compound & functional & remark & calculated min. direct gap [eV] & calculated band gap including spin-orbit coupling [eV] \\
\hline
Ruddlesden-Popper SrSm2Al2O7 & r²SCAN0 & 4f levels left out & 6.51 & 6.15 \\